Calculated properties

Within hybrid DFT (HSE06), CsPaO3 (R-3) is found to have a magnetic moment of 0.00 Bohr magnetons per atom. SrCaSn2O6 (R3) was studied in DFT (r2SCAN), where its magnetic moment equals 0.00 Bohr magnetons per atom. Within DFT (r2SCAN), Ge4NbWN8 (Pmma) is found to have a magnetic moment of 0.00 Bohr magnetons per atom. HfSnSe4 (P4122) was studied in DFT (r2SCAN), where its magnetic moment equals 0.00 Bohr magnetons per atom. Within DFT (r2SCAN), Mn2Ge (P-62m) is found to have a magnetic moment of 2.09 Bohr magnetons per atom. CuAg2Ge2Si3P6 (I-42m) was studied in DFT (r2SCAN), where its magnetic moment equals 0.00 Bohr magnetons per atom. Al5(SH)S7 (P1) was studied in DFT (r2SCAN), where its magnetic moment equals 0.00 Bohr magnetons per atom. Ba3Th3Cu6Sb8 (R3) was studied in r2SCAN+rVV10, where its magnetic moment equals 0.00 Bohr magnetons per atom. SrTi3N4 (R-3m) was studied in DFT (r2SCAN), where its magnetic moment equals 0.00 Bohr magnetons per atom. Within r2SCAN+rVV10, As2SeS2 (P2_1) is found to have a magnetic moment of 0.00 Bohr magnetons per atom. Tl5V3O12 (C2/c) was studied in r2SCAN+U, where its magnetic moment equals 0.00 Bohr magnetons per atom. Within DFT (r2SCAN), TaNiGa (P6_3/mmc) is found to have a magnetic moment of 0.00 Bohr magnetons per atom. CuAlSi2As4 (I-4) was studied in DFT (r2SCAN), where its magnetic moment equals 0.00 Bohr magnetons per atom. Within r2SCAN+rVV10, RuRh3In4 (Im-3m) is found to have a magnetic moment of 0.00 Bohr magnetons per atom. KSnSb (P6_3mc) was studied in r2SCAN+rVV10, where its magnetic moment equals 0.00 Bohr magnetons per atom. TaAsSe (Immm) was studied in r2SCAN+rVV10, where its magnetic moment equals 0.00 Bohr magnetons per atom. Within DFT (PBEsol), TlTaO3 (Pm-3m) is found to have a magnetic moment of 0.00 Bohr magnetons per atom. Sc4NiIr2 (R-3m) was studied in DFT (r2SCAN), where its magnetic moment equals 0.00 Bohr magnetons per atom. Within DFT (r2SCAN), CaBe3O4 (P-62c) is found to have a magnetic moment of 0.00 Bohr magnetons per atom. Within DFT (r2SCAN), Cd2SnGe2Te3Se2 (P3m1) is found to have a magnetic moment of 0.00 Bohr magnetons per atom. Within DFT (r2SCAN), lanthanum disilicide (P4_2/mmc) is found to have a magnetic moment of 0.00 Bohr magnetons per atom. Within DFT (r2SCAN), TlPbZrNbO6 (R3m) is found to have a magnetic moment of 0.00 Bohr magnetons per atom. Within DFT (r2SCAN), LiTi2O4 spinel (remark: the magnetic order is undecided) is found to have a magnetic moment of 0.09 Bohr magnetons per atom. Within optB86b-vdW, HfMo2O8 (P-3m1) is found to have a magnetic moment of 0.00 Bohr magnetons per atom.